First-principles data

gas-phase dissociative electron attachment e⁻ + InCl2(SMe) → InCl(SMe)⁻ + Cl by ωB97M-V//ωB97X-D3(BJ) (remark: not checked against measurements) => reaction threshold energy from thermochemistry at 0 K 0.98 eV
production of NH2⁻ plus TaCl by dissociative attachment of a free electron to vapor-phase TaCl(NH2) by ωB97M-V//ωB97X-D3(BJ) (remark: not checked against measurements; a ground state's spin is unsure; spin-contaminated) => reaction threshold energy from thermochemistry at 0 K 3.92 eV
dissociative ionization of gaseous GaHBr2 into GaBr2 + H⁺ + 2 e⁻ by electron impact by PBE0-D3(BJ)//ωB97X-D3(BJ) (remark: not checked against measurements) => reaction threshold energy from thermochemistry at 0 K 16.66 eV
gas-phase dissociative ionization e⁻ + InMe3(PH3) → InMe2(PH3)⁺ + CH3 + 2 e⁻ by ωB97M-V//ωB97X-D3(BJ) (remark: not checked against measurements) => reaction threshold energy from thermochemistry at 0 K 8.05 eV
gas-phase dissociative electron attachment e⁻ + AlMe(NMe2) → AlMe + NMe2⁻ by B2GP-PLYP-D3(BJ)//ωB97X-D3(BJ) (remark: not checked against measurements) => reaction threshold energy from thermochemistry at 0 K 1.97 eV
the gas-phase dissociative ionization e⁻ + AlMe3(NMe3) → AlMe3 + NMe3⁺ + 2 e⁻ by B2GP-PLYP-D3(BJ)//ωB97X-D3(BJ) (remark: not checked against measurements) => reaction threshold energy from thermochemistry at 0 K 8.90 eV
gas-phase dissociative ionization e⁻ + SiCpMe → SiCp + CH3⁺ + 2 e⁻ by B2GP-PLYP-D3(BJ)//ωB97X-D3(BJ) (remark: not checked against measurements) => reaction threshold energy from thermochemistry at 0 K 12.68 eV
gas-phase dissociative ionization e⁻ + CuCp(NH3) → Cu(NH3) + Cp⁺ + 2 e⁻ by r2SCAN-D4//ωB97X-D3(BJ) (remark: not checked against measurements) => reaction threshold energy from thermochemistry at 0 K 11.36 eV